Calculated properties

When the recoil ejection of TiO from the surface of initially bare TiN(100), then modified (N replaced by O: 5.6 per nm²) (kick along the outward normal to the group TiO as a whole with ligands that it shared with its neighbours, which has 3 Ti-N, 1 Ti-O and 4 O-Ti bonds to the surface and whose Ti lies 0.27 Å below the highest atom, 0.71 nm² cell at 0 K) is calculated with r²SCAN, the mean length of its Ti-N bonds to the surface (before the kick) is 2.04 Å, the length of its Ti-O bond to the surface (before the kick) is 2.20 Å, the mean length of its O-Ti bonds to the surface (before the kick) is 2.21 Å, the Ti-O bond length within the group (before the kick) is 2.20 Å, the total Bader charge of the group (before the kick) is 0.25 e and the Bader charge of the kicked Ti (before the kick) is 1.68 e.